Sb in #194 | rev-vdW-DF2 | average DOS within approximately ±0.4 eV of the Fermi level 0.681 states/eV per atom
CsCl-type MnNi | RPBE | average DOS within approximately ±0.4 eV of the Fermi level 0.771 states/eV per atom | maximum site-projected spin moment 3.531 Bohr magnetons